* HfO2/Si(001) interface, O atom (bonded to 3 Hf at 1.96 to 2.20 Å; 4.5 Å from the defect's centre; 2.2 Å into the amorphous HfO2 from the interface) at an O vacancy (charge 0; 2.7 Å into the amorphous HfO2 from the interface) in a stack: HSE06 ΔSCF (remark: atoms' shifts narrowly missed their lab check; one small model of the interface) core-level shift (CLS) of O 1s from its mean binding energy inside the pristine (defect-free) amorphous HfO2 -0.26 eV
* amorphous phase of In-Ga-Zn-O with 2:3:1 cation stoichiometry, O atom (of those within 4 Å) whose 1s level changes most at an O vacancy (charge 0): HSE06 ΔSCF on r²SCAN geometries (remark: not checked against measurements; a learned potential made the glass; some sites may ionize in a larger cell; some sites include a lasting rearrangement of the glass) ΔEB(O 1s) averaged over the 3 sites with a first coordination shell of 3 In and 1 Zn, measured from the mean O value in the film without defects -0.46 eV, ΔEB(O 1s) averaged over the 5 sites with a first coordination shell of 1 In and 2 Ga, measured from the mean O value in the film without defects -0.20 eV, average O 1s chemical shift for oxygen bonded to 1 In, 1 Ga and 1 Zn (4 sites, relative to the mean oxygen binding energy in the defect-free film) -0.51 eV
* SiO2/Si(001) interface, O atom (bonded to 2 Si at 1.61 to 1.64 Å with an angle of 134°; 3.1 Å from the defect's centre; 0.3 Å into the amorphous SiO2 from the interface) at a Si dangling bond (backed by three O) with added OH (charge 0; 2.6 Å into the amorphous SiO2 from the interface) in a stack: r²SCAN ΔSCF on HSE06 geometries (remark: atoms' shifts narrowly missed their lab check; one small model of the interface) ΔEB(O 1s) relative to the same atom in the defect-free system 0.16 eV
* a-Ga2O3, O atom (neighbours Ga at 1.92 Å (which has 4 O), Ga at 2.00 Å (4 O), Ga at 2.01 Å (5 O), Ga at 2.34 Å (5 O); 2.07 Å from the defect) at an O vacancy (charge +2; the missing O was bonded to 3 Ga; nearest metals Ga at 1.7 Å, Ga at 2.1 Å, Ga at 2.8 Å, Ga at 3.1 Å and Ga at 3.6 Å): LAK ΔSCF on r²SCAN geometries (remark: not checked against measurements; a learned potential made the glass; includes a lasting rearrangement of the glass; without the cell's charged background, about 0.2 eV higher per unit of positive charge) O 1s XPS binding energy shift vs. the mean over O atoms in the defect-free film 0.95 eV
* amorphous indium-zinc oxide (1:2 In:Zn), O atom (neighbours Zn at 1.96 Å (which has 4 O), In at 2.06 Å (5 O), Zn at 2.20 Å (4 O), In at 2.38 Å (6 O); 2.43 Å from the defect) at interstitial H (charge -1; as H on metal; nearest metals Zn at 1.7 Å, Zn at 2.0 Å, In at 2.0 Å, In at 2.8 Å and Zn at 3.3 Å): HSE06 ΔSCF on r²SCAN geometries (remark: not checked against measurements; a learned potential made the glass; it may ionize in a larger cell; usually not the lowest form at this charge; without the cell's charged background, about 0.2 eV higher per unit of positive charge) O 1s XPS binding energy shift vs. the mean over O atoms in the defect-free film -0.14 eV
* amorphous phase of In-Ga-Zn-O with 4:1:1 cation stoichiometry, O atom (neighbours In at 2.12 Å (which has 6 O), In at 2.16 Å (6 O), In at 2.17 Å (6 O), In at 2.26 Å (5 O)), undefected host, quenched structure no. 5: HSE06 ΔSCF on r²SCAN geometries (remark: not checked against measurements; a learned potential made the glass) O 1s XPS binding energy shift vs. the mean over O atoms in the defect-free film 0.11 eV
* (101) face of alpha-cristobalite SiO2 carrying 4.9 hydroxyls per square nanometre as single silanols, O atom (in C10H10O3Sc; bonded to C and O; accepting an H bond from O; one of 2 alike) of the adsorbed product of the step O-Sc(C5H5)2* + O3 → O-Sc(C5H5)(C5H5O3)* (earlier: ScCp3 binds at O-H and loses Cp as CpH), areal coverage of 0.61 per square nanometer: r²SCAN ΔSCF on r²SCAN+rVV10 geometries (remark: not checked against measurements; the product may have lower forms; less sure, as electrons probably drifted into a level that the hole pulls down) ΔBE(O 1s) vs. O bonded to O in O3(g) -3.04 eV, O 1s binding-energy shift due to final-state effects (relative to O bonded to O in O3 gas) -2.10 eV
* HfSiO4 (I41/amd), P on Si's site next to Ti on Hf's site, charge +1, atom: O with 1 P at 1.53 Å, 1 Hf at 2.18 Å and 1 Ti at 2.43 Å, 1.5 Å from the defect: r²SCAN ΔSCF (remark: such values missed their lab check) O 1s XPS chemical shift relative to the defect-free host 1.10 eV, initial-state contribution to the O 1s core-level shift relative to the perfect crystal 1.06 eV, core-hole screening component of the oxygen 1s XPS chemical shift vs. the defect-free crystal 0.04 eV
* amorphous HfO2 with 6.7 F per nm², O atom (bonded to H and C; donating an H bond to F) of intact adsorbed acetic acid, coverage 0.84 per nm²: HSE06 ΔSCF on r²SCAN+rVV10 geometries (remark: not checked against measurements; one small patch, and a learned potential made the glass; the surface is metastable, as it has a lower form; at best metastable, as a reacted form is lower; a bond of the surface opens) binding-energy shift ΔEb of the O 1s photoemission peak, taking O attached to both H and C in gas-phase AcOH as zero 0.03 eV
* Si(100)-(2×1) with every dimer capped by one OH and one H, the OH groups aligned on one side of the row, O atom (in a molecule with no bond to the surface; bonded to C; accepting an H bond from O) of intact adsorbed CF3COOH, areal coverage of 0.85 per square nanometer: r²SCAN ΔSCF on r²SCAN+rVV10 geometries (remark: not checked against measurements; the surface is metastable, as it has a lower form; at best metastable, as a reacted form is lower; less sure, as electrons probably drifted into a level that the hole pulls down) O 1s XPS chemical shift referenced to the O atom bonded to C in the free CF3COOH molecule -2.05 eV, core-hole screening part of the O 1s CLS relative to O bonded to C in an isolated CF3COOH molecule -1.74 eV
* a-Si3N4 surface at coverages of 4.3 nm⁻² for NH2 and 4.3 nm⁻² for NH, O atom (in C11H20O2; bonded to H and C; donating an H bond to O) of reacted 2,2,6,6-tetramethyl-3,5-heptanedione (enol) (inserted into a surface Si-N bond), areal coverage of 0.43 per square nanometer: PBEsol ΔSCF on r²SCAN+rVV10 geometries (remark: not checked against measurements; one small patch, and a learned potential made the glass; the surface is metastable, as it has a lower form; other products may be lower) core-level O 1s binding-energy shift (relative to O bonded to H and C in gaseous Hthd) -1.55 eV
* amorphous phase of In-Ga-Zn-O with 1:1:2 cation stoichiometry, O atom (neighbours Ga at 1.85 Å (which has 4 O), Zn at 1.90 Å (4 O), Ga at 1.93 Å (3 O); 3.07 Å from the defect) at an O vacancy (charge 0; the missing O was bonded to 1 Ga and 2 Zn; nearest metals Zn at 1.6 Å, Ga at 1.6 Å, Zn at 2.1 Å, Zn at 3.3 Å and Ga at 3.3 Å): LAK ΔSCF on r²SCAN geometries (remark: not checked against measurements; a learned potential made the glass; includes a lasting rearrangement of the glass) O 1s XPS binding energy shift vs. the mean over O atoms in the defect-free film 0.00 eV
* orthorhombic-phase (100) Hf0.5Zr0.5O2 on top of a-SiO2, O atom (bonded to 1 H at 0.96 Å, 1 Si at 1.80 Å and 1 Zr at 2.25 Å; bonded to the added H; 0.8 Å into the amorphous SiO2 from the interface) at interstitial H (charge +1; 1.0 Å into the amorphous SiO2 from the interface) in a stack: r²SCAN ΔSCF on HSE06 geometries (remark: atoms' shifts narrowly missed their lab check; one small model of the interface; the alloy is an ordered stand-in; includes this model's interface dipole) O 1s core-level shift vs. the average line in pristine orthorhombic Hf0.5Zr0.5O2 1.78 eV
* amorphous indium-zinc oxide (1:3 In:Zn), O atom (neighbours Zn at 1.89 Å (which has 3 O), Zn at 1.91 Å (4 O), Zn at 1.92 Å (4 O); 2.89 Å from the defect) at an O vacancy holding one H (charge -1; as H on metal; the missing O was bonded to 1 In and 3 Zn; nearest metals Zn at 1.5 Å, Zn at 1.9 Å, In at 2.2 Å, Zn at 2.7 Å and Zn at 2.9 Å): LAK ΔSCF on r²SCAN geometries (remark: not checked against measurements; a learned potential made the glass; it may ionize in a larger cell; metals trap two of the electrons, and in HSE06 such forms are almost never as stable as charge +1; without the cell's charged background, about 0.2 eV higher per unit of positive charge) O 1s XPS binding energy shift vs. the mean over O atoms in the defect-free film -0.13 eV
* alpha-Al2O3 (R-3c), Si on Al's site next to Zr on Al's site, charge 0, atom: O with 1 Si at 1.72 Å and 3 Al at 1.89 to 2.13 Å, 1.7 Å from the defect: r²SCAN ΔSCF (remark: such values missed their lab check) O 1s XPS chemical shift relative to the defect-free host 0.62 eV, initial-state contribution to the O 1s core-level shift relative to the perfect crystal 0.90 eV, core-hole screening component of the oxygen 1s XPS chemical shift vs. the defect-free crystal -0.28 eV
* amorphous phase of In-Ga-Zn-O with 2:1:3 cation stoichiometry, O atom (of a hydroxyl; neighbours Zn at 2.02 Å (which has 5 O), In at 2.17 Å (6 O), Zn at 2.18 Å (5 O); H at 0.981 Å; 0.98 Å from the defect) at interstitial H (charge +1; as a hydroxyl; nearest metals Zn at 2.4 Å, Ga at 2.4 Å, In at 2.4 Å, Zn at 2.6 Å and In at 2.7 Å): HSE06 ΔSCF on r²SCAN geometries (remark: a learned potential made the glass; includes a lasting rearrangement of the glass; without the cell's charged background, about 0.2 eV higher per unit of positive charge) O 1s XPS binding energy shift vs. the mean over O atoms in the defect-free film 1.34 eV
* amorphous Ga-Zn oxide (Ga:Zn = 1:1), O atom (neighbours Ga at 1.88 Å (which has 5 O), Zn at 1.91 Å (4 O), Zn at 1.98 Å (5 O), Zn at 2.34 Å (5 O)), defect-free, quenched sample 4: HSE06 ΔSCF on r²SCAN geometries (remark: not checked against measurements; a learned potential made the glass) O 1s XPS binding energy shift vs. the mean over O atoms in the defect-free film -0.33 eV
* amorphous Ga-Zn oxide (Ga:Zn = 2:1), O atom (neighbours Ga at 1.82 Å (which has 4 O), Ga at 1.94 Å (4 O), Ga at 1.95 Å (4 O); 1.69 Å from the defect) at an O vacancy (charge +2; the missing O was bonded to 2 Ga and 1 Zn; nearest metals Ga at 1.9 Å, Ga at 2.1 Å, Zn at 2.5 Å, Ga at 3.4 Å and Ga at 3.5 Å): r²SCAN ΔSCF (remark: not checked against measurements; a learned potential made the glass; without the cell's charged background, about 0.2 eV higher per unit of positive charge) O 1s XPS binding energy shift vs. the mean over O atoms in the defect-free film 1.26 eV
* fluorinated ZnO(10-10) surface of wurtzite, 11.9 F per nm², O atom (bonded to H and C, and to Zn of the surface; donating an H bond to O) of intact adsorbed EtOH, areal coverage of 0.75 per square nanometer: r²SCAN ΔSCF on r²SCAN+rVV10 geometries (remark: not checked against measurements; the surface is metastable, as it has a lower form) O 1s core-level shift relative to O bonded to H and C in gaseous EtOH 0.01 eV, initial-state part of the O 1s shift (relative to O bonded to H and C in gaseous EtOH) 2.04 eV, final-state (screening) part of the O 1s shift (relative to O bonded to H and C in gaseous EtOH) -2.03 eV
* nitrogen-containing GeO2 on the (001) surface of germanium, O atom (bonded to 1 P at 1.60 Å and 1 Ge at 1.75 Å with an angle of 141°; bonded to the added P; 3.5 Å into the amorphous GeO2 from the interface) at a Ge dangling bond (backed by three O) with P in place of the Ge (charge 0; 5.1 Å into the amorphous GeO2 from the interface) in a stack: PBEsol ΔSCF on HSE06 geometries (remark: atoms' shifts narrowly missed their lab check; one small model of the interface) ΔEB(O 1s) relative to the same atom in the defect-free system 0.40 eV, initial-state O 1s binding energy shift relative to the same atom in the defect-free structure 0.25 eV, contribution of final-state screening to the oxygen 1s XPS shift compared with the same atom without the defect 0.15 eV
* clean Cu2O(111), O atom (bonded to C; accepting an H bond from O) of intact adsorbed hexafluoroacetylacetone (enol), areal coverage of 0.81 per square nanometer: HSE06 ΔSCF on r²SCAN+rVV10 geometries (remark: not checked against measurements; another termination may be more stable; the surface is metastable, as it has a lower form; includes a rearrangement of the slab; at best metastable, as a reacted form is lower; less sure, as electrons probably drifted into a level that the hole pulls down) shift in O 1s binding energy from O bonded to C in gaseous Hhfac -2.66 eV
* amorphous phase of In-Ga-Zn-O with 3:2:1 cation stoichiometry, O atom (neighbours Ga at 1.84 Å (which has 4 O), Ga at 1.92 Å (5 O), In at 2.08 Å (6 O)), undefected host, quenched structure no. 3: r²SCAN ΔSCF (remark: not checked against measurements; a learned potential made the glass) O 1s XPS binding energy shift vs. the mean over O atoms in the defect-free film -0.28 eV
* Al2O3 on InGaZn4O7 (both amorphous), O atom (bonded to 1 Zn at 2.04 Å and 2 In at 2.11 to 2.16 Å; 2.8 Å from the defect's centre; 2.6 Å into the amorphous InGaZn4O7 from the interface) at interstitial O (charge -2; 2.2 Å into the amorphous InGaZn4O7 from the interface) in a stack: HSE06 ΔSCF (remark: atoms' shifts narrowly missed their lab check; one small model of the interface; includes a wider rearrangement of the stack) ΔEB(O 1s) relative to the same atom in the defect-free system -0.58 eV
* amorphous indium-gallium oxide (1:1 In:Ga), O atom (of a hydroxyl; neighbours Ga at 1.94 Å (which has 6 O), In at 2.09 Å (4 O); H at 1.002 Å; 1.0 Å from the defect) at interstitial H (charge -1; as a hydroxyl; nearest metals Ga at 2.3 Å, In at 2.6 Å, In at 2.7 Å, Ga at 2.7 Å and Ga at 2.7 Å): r²SCAN ΔSCF (remark: a learned potential made the glass; metals trap two of the electrons, and in HSE06 such forms are almost never as stable as charge +1; includes a lasting rearrangement of the glass; without the cell's charged background, about 0.2 eV higher per unit of positive charge) O 1s XPS binding energy shift vs. the mean over O atoms in the defect-free film 0.34 eV